{"formula": "clean (2 × 1) Si(001) surface", "case": "band of the scissor of SiH2 bonded to C and Si (one mode per cell) at the reacting site after the step SiH3CH3(g) → SiH2CH3* + H* (at the two atoms of one dimer (bare Si and bare Si)), cell area 2.4 nm²", "xc": "r2SCAN+rVV10", "remark": "not checked against measurements; the product may have lower forms", "IR intensity per cell with the field normal to the surface [km/mol]": 0.3}
{"formula": "alpha-cristobalite SiO2 (101) surface carrying 4.9 × 10¹⁴ single silanols/cm²", "case": "band of the antisymmetric Hf-N stretch of N bonded to two C and Hf (mixed with the rock of CH3 bonded to N; symmetric N-C stretch of CH3 bonded to N; one mode per cell) at the reacting site after the step La-O-H* + Hf(NMe2)4 → La-O-Hf(NMe2)3* + HNMe2 (earlier: LaCp3 binds at O-H and loses Cp as CpH, then H2O replaces the grafted group's Cp with OH, releasing CpH (twice)), cell area 1.6 nm²", "xc": "r2SCAN+rVV10", "remark": "not checked against measurements; other bonds also changed, which the equation doesn't show; the product may have lower forms", "IR intensity per cell with the field normal to the surface [km/mol]": 0.6}
{"formula": "OH-terminated α-Al2O3(0001) with 15.3 bridging OH nm⁻²", "case": "band of the Al-O stretch of OH bonded to two Al and Hf (mixed with the motion of the slab's own bonds; antisymmetric Al-O stretch of OH bonded to two Al; the lower in wavenumber of 2 such; one mode per cell) at the reacting site before the step O-H* + (O)2HfCl2* → (O)3HfCl* + HCl (earlier: HfCl4 binds at O-H and loses Cl as HCl, then the grafted group loses Cl as HCl to another O-H), cell area 1.4 nm²", "xc": "rev-vdW-DF2", "remark": "not checked against measurements; less sure, as it couples to atoms that were held", "IR intensity per cell with the field normal to the surface [km/mol]": 0.0}
{"formula": "bare Mo(110)", "case": "band of the antisymmetric deformation of CH3 bonded to three Mo (the higher in wavenumber of 2 such; one mode per cell) at the reacting site after the step NMe2* → NMe* + CH3* (earlier: NMe2 is adsorbed alone), 1.1 nm² cell", "xc": "rev-vdW-DF2", "remark": "not checked against measurements; the product may have lower forms", "IR intensity per cell with the field normal to the surface [km/mol]": 0.0}
{"formula": "NH2/NH-terminated amorphous Si3N4 (4.3 NH2/nm², 4.3 NH/nm²)", "case": "band of the rock of NH2 bonded to Si (3 modes per cell) at the reacting site before the step N-H* + Hf(NMe2)4 → N-Hf(NMe2)3* + HNMe2, cell area 1.2 nm²", "xc": "PBEsol", "remark": "not checked against measurements; one small patch, and a learned potential made the glass; rough, from few k-points", "in-plane infrared intensity Ix + Iy per cell [km/mol]": 830}
{"formula": "bare Rh(111)", "case": "band of the symmetric N-H stretch of NH2 bonded to two Rh (2 modes per cell) at the reacting site after the step N2H4 → NH2* + NH2* (N2H4 dissociates at its N-N bond), 1.0 nm² cell", "xc": "r2SCAN+rVV10", "remark": "not checked against measurements; the product may have lower forms", "IR intensity per cell with the field normal to the surface [km/mol]": 3.0}
{"formula": "pristine m-HfO2(-111) surface", "case": "band of the Si-Cl stretch of Cl bonded to Hf and Si (mixed with the symmetric Si-Cl stretch of Cl bonded to Si; skeletal bend at Si bonded to three Cl and O; one mode per cell) at the reacting site after the step SiCl4 → SiCl3* + Cl*, cell area 1.3 nm²", "xc": "PBEsol", "remark": "not checked against measurements; the product may have lower forms", "IR intensity per cell with the field normal to the surface [km/mol]": 0.3}
{"formula": "a-InGaZnO4 terminated by OH at an areal density of 6.9 nm⁻²", "case": "band of the antisymmetric N-C stretch of CH2 bonded to C and N (mixed with the rock of CH3 bonded to C; one mode per cell) at the reacting site before the step O-H* + O-SiH2(NEt2)* → (O)2SiH2* + HNEt2 (earlier: SiH2(NEt2)2 binds at O-H and loses NEt2 as HNEt2), cell area 1.2 nm²", "xc": "PBEsol", "remark": "not checked against measurements; one small patch, and a learned potential made the glass; rough, from few k-points", "in-plane infrared intensity Ix + Iy per cell [km/mol]": 39}